formula  space group  case  theory  remark  result
Bi$_2$Ca$_2$Se$_5$  P$\bar{3}$m1  bismuth monovacancy ($\mathrm{V_{Bi}}$)  HSE06  further charges may be stable  (+1/−3) thermodynamic transition level above the valence band edge 0.67 eV; (+1/−3) thermodynamic transition level below the conduction band edge 0.77 eV
ordered Mg$_{0.25}$Zn$_{0.75}$O  Pmn2$_1$  nitrogen at the oxygen position ($\mathrm{N_{O}}$), 2a (0, 0.17, 0.62)  r²SCAN with HSE06 band edges  further charges may be stable  (0/−1) thermodynamic transition level above the valence band edge 2.00 eV; (0/−1) thermodynamic transition level below the conduction band edge 1.20 eV
SnSr$_2$S$_4$  Ama2  nitrogen at the sulfur position ($\mathrm{N_{S}}$), at (0.25, 0.07, 0.81) on the 4b Wyckoff position  HSE06  -  (0/−1) thermodynamic transition level above the valence band edge 1.52 eV; (0/−1) thermodynamic transition level below the conduction band edge 2.09 eV
ordered Mg$_{0.125}$Zn$_{0.875}$Se  F$\bar{4}$3m  tantalum at the magnesium position ($\mathrm{Ta_{Mg}}$)  DD-RSH-CAM  -  (+3/+2) thermodynamic transition level above the valence band edge 0.46 eV; (+3/+2) thermodynamic transition level below the conduction band edge 2.71 eV; (+2/+1) thermodynamic transition level above the valence band edge 1.07 eV; (+2/+1) thermodynamic transition level below the conduction band edge 2.10 eV